Ta2O5–ZrO2–Y2O3 glass (30.1 mol% Ta2O5, 60.1 mol% ZrO2, 9.8 mol% Y2O3)
functional: r²SCAN
remark: a learned potential made the glass
static dielectric constant: 20.9

amorphous Al79Ba21 oxide
functional: r²SCAN
remark: a learned potential made the glass
static dielectric constant: 9.34

Al2O3–SiO2–HfO2 glass (73.9 mol% Al2O3, 15.7 mol% SiO2, 10.4 mol% HfO2)
functional: r2SCAN+rVV10
remark: a learned potential made the glass
density: 3.588 g/cm³
Young's modulus: 150 GPa
mean coordination of the cations: 4.67
mean bond length: 1.823 Å
formation energy: -3.22 eV/atom

HfO2–Al2O3 glass (77.3 mol% HfO2, 22.7 mol% Al2O3)
functional: r2SCAN with HSE06's shift
remark: a learned potential made the glass
calculated Tauc gap: 5.67 eV
refractive index at 633 nm: 1.968

Si0.75Al0.19B0.06O0.94N0.62 glass
functional: r2SCAN+rVV10
remark: a learned potential made the glass
density: 2.728 g/cm³
Young's modulus: 137 GPa
mean coordination of the cations: 3.97
mean bond length: 1.699 Å
formation energy: -2.12 eV/atom

Bi2O3–PbO glass (40.8 mol% Bi2O3, 59.2 mol% PbO)
functional: r2SCAN with HSE06's shift
remark: a learned potential made the glass
calculated Tauc gap: 2.81 eV
refractive index at 633 nm: 2.395

In2O3-WO3 glass (molar ratio 90.5:9.5)
functional: r2SCAN with HSE06's shift
remark: a learned potential made the glass
calculated Tauc gap: 2.38 eV
refractive index at 633 nm: 2.152

Ge47Si20Te7S26 glass (at.%)
functional: r2SCAN+rVV10
remark: a learned potential made the glass
density: 3.919 g/cm³
Young's modulus: 55.8 GPa
mean coordination: 3.34
mean bond length: 2.400 Å
formation energy: -0.0693 eV/atom